First-principles data

- D022 VPt3 (I4/mmm), spins alternating (110) planes: TM density of states within about 0.4 eV of the Fermi level 0.882 states/eV per atom, largest spin moment on one atom 0.853 μB [measured: VPt3 (phase not stated): ordered moment = 1 μB (for V, 1.7 K, atomically ordered)]
- AuCuBa2As2 (C2/m), under +0.75% shear between [010] and [100]: r²SCAN density of states within about 0.4 eV of the Fermi level 0.139 states/eV per atom
- ZrTi4Se10 (P-3m1), at 3 GPa: OFR2 density of states within about 0.4 eV of the Fermi level 0.330 states/eV per atom
- Sn2PdSr (Pnma): GGA-PBEsol (remark: doubtful) density of states within about 0.4 eV of the Fermi level 0.414 states/eV per atom
- ordered NbRhAs0.75P0.25 (Pm): HSE density of states within about 0.4 eV of the Fermi level 0.427 states/eV per atom
- Ni9CrSc2 (P4/mmm): r²SCAN density of states within about 0.4 eV of the Fermi level 0.866 states/eV per atom, spin polarisation near the Fermi level 53.39 %, largest spin moment on one atom 2.593 μB
- ordered Sc4.5Al1.5N (P-3m1), P = 8 GPa: GGA-PBEsol (remark: doubtful: the average over energy may be far from the value at the Fermi level itself, and can even change the other way) density of states within about 0.4 eV of the Fermi level 0.700 states/eV per atom
- copper aluminate (Fd-3m), P = 6 GPa: r²SCAN density of states within about 0.4 eV of the Fermi level 0.419 states/eV per atom, spin polarisation near the Fermi level -96.58 %, largest spin moment on one atom 0.670 μB
- ordered Zr1.5Ti0.5Ta3Si4 (P1): HSE density of states within about 0.4 eV of the Fermi level 0.285 states/eV per atom
- PtFe3Zr8 (C222), under +3.6% shear between [001] and [010]: LAK density of states within about 0.4 eV of the Fermi level 0.894 states/eV per atom
- Al5Ga3N7As (P3m1): LAK density of states within about 0.4 eV of the Fermi level 0.062 states/eV per atom
- Pd2Mn (Pnma): r²SCAN density of states within about 0.4 eV of the Fermi level 0.365 states/eV per atom, largest spin moment on one atom 4.180 μB [measured: ordered moment = 4 μB (orthorhombic, powder, for Mn, sample with 32 at% Mn, neutron diffraction)]
- Rh4Au2Ni5 (P-1), on the lattice of Co2Rh4Ni5: LDA density of states within about 0.4 eV of the Fermi level 1.556 states/eV per atom, largest spin moment on one atom 0.002 μB
- Ru12LaB6 (R-3m): r²SCAN density of states within about 0.4 eV of the Fermi level 0.711 states/eV per atom, shear modulus (Hill average) 108.8 GPa, Young's modulus (Hill average) 286.5 GPa, elastic constant C11 407.2 GPa, elastic constant C12 195.8 GPa, elastic constant C13 182.4 GPa
- BiCr2Te6 (P-31m), ferromagnetic (11-20) planes stacked antiferromagnetically: r²SCAN density of states within about 0.4 eV of the Fermi level 0.504 states/eV per atom, largest spin moment on one atom 2.801 μB
- Hf15Ru (Pm-3m): r²SCAN density of states within about 0.4 eV of the Fermi level 1.340 states/eV per atom
- Ir2FeIn (P4/mmm), P4/mmm-type order, 67% pairs of dissimilar atoms: r2SCAN-L density of states within about 0.4 eV of the Fermi level 0.543 states/eV per atom, spin polarisation near the Fermi level -35.76 %, largest spin moment on one atom 3.163 μB
- Ni2UB2C (I4/mmm), ε_[110] = +2.25%, uniaxial: r²SCAN density of states within about 0.4 eV of the Fermi level 0.770 states/eV per atom, largest spin moment on one atom 1.779 μB
- IrAg2BaF8 (P2/m), +3% (100) biaxial strain: r²SCAN density of states within about 0.4 eV of the Fermi level 0.342 states/eV per atom, spin polarisation near the Fermi level -52.81 %, largest spin moment on one atom 0.686 μB, energy relative to the unstrained cell 5.609 meV/atom, mean in-plane stress, positive in tension 2.257 GPa
- niobium ditelluride (P63/mmc), +1% (0001) biaxial strain: r²SCAN density of states within about 0.4 eV of the Fermi level 0.645 states/eV per atom
- ordered VS0.8Se1.2 (P3m1), ε_[1-100] = -3.6%, uniaxial: rMS-RPBEl density of states within about 0.4 eV of the Fermi level 0.610 states/eV per atom
- WIrO4 (I41md), ε_[100] = +1.6%, uniaxial: M11-L density of states within about 0.4 eV of the Fermi level 0.564 states/eV per atom
- Mo4Co3AlNb8 (Pm-3m): BEEF-vdW density of states within about 0.4 eV of the Fermi level 0.795 states/eV per atom, spin polarisation near the Fermi level 14.59 %, largest spin moment on one atom 1.015 μB
- ordered W0.25Mo0.75P1.5Sb0.5 (Cm): WC density of states within about 0.4 eV of the Fermi level 0.224 states/eV per atom
- Ca8Mg5Zn (Cmmm): r²SCAN density of states within about 0.4 eV of the Fermi level 0.733 states/eV per atom
- AlRuTi (Amm2), ε_[001] = +3%, uniaxial: rev-vdW-DF2 density of states within about 0.4 eV of the Fermi level 1.009 states/eV per atom, energy relative to the unstrained cell 7.231 meV/atom, uniaxial stress, positive in tension 5.201 GPa
- hP12-tungsten diboride (P63/mmc): MS-PBEl density of states within about 0.4 eV of the Fermi level 0.269 states/eV per atom
- Sn6Cu3Au2Co (P3m1): v2-sregTM density of states within about 0.4 eV of the Fermi level 0.431 states/eV per atom
- Al12Mn (Im-3), ε_[111] = -1.5%, uniaxial: r²SCAN density of states within about 0.4 eV of the Fermi level 0.265 states/eV per atom, energy relative to the unstrained cell 2.038 meV/atom, uniaxial stress, positive in tension -2.869 GPa
- MnLaNP (P4/nmm), ferromagnetic (001) planes stacked antiferromagnetically: GGA-PBEsol density of states within about 0.4 eV of the Fermi level 0.466 states/eV per atom, largest spin moment on one atom 1.381 μB, energy relative to the ferromagnetic start 2.87 meV per Mn atom
- RuWMoO8 (Cm): r²SCAN density of states within about 0.4 eV of the Fermi level 0.215 states/eV per atom
- WTiSi4 (P4/nmm): v2-sregTM density of states within about 0.4 eV of the Fermi level 0.373 states/eV per atom